Calculated properties

1. substrate-free Hf<sub>0.5</sub>Zr<sub>0.5</sub>O<sub>2</sub> film with a thickness of 8 cation layers, cut parallel to the (101) plane of the polar Pca21 crystal, c is the polar axis, cation planes alternate between Hf and Zr, in-plane strain -3% (biaxial), nothing adsorbed: r2SCAN+rVV10 (remark: not checked against measurements; it may have no barrier to the lower form; only metastable) effective coordination number (ECoN) of cation layer 1 from the positive polar face 4.7, effective coordination number (ECoN) of cation layer 2 from the positive polar face 6.5, effective coordination number (ECoN) of cation layer 3 from the positive polar face 6.5, effective coordination number (ECoN) of cation layer 4 from the positive polar face 6.6, effective coordination number (ECoN) of cation layer 5 from the positive polar face 6.5, effective coordination number (ECoN) of cation layer 6 from the positive polar face 6.2